Calculated properties

When the reaction P=O + NH3 → P(NH2)-OH of one molecule with one P=O bond in borophosphosilicate glass with three B and two P to 14 Si (modelled as Si28B6P4O75) (at one 1.45 Å bond picked as typical, with the attacked P bonded to O at 1.45, O at 1.57, O at 1.57 and O at 1.60 Å, and the double bond's O to 1 P, in the product) is calculated with r2SCAN+rVV10 (remark: the glass is a bond-switching model), the distance from the attacked P to the double bond's O is 1.60 Å, the distance from the attacked P to the molecule's N is 1.69 Å, the distance from the molecule's N to the transferred H is 2.16 Å and the distance from the double bond's O to the transferred H is 0.97 Å.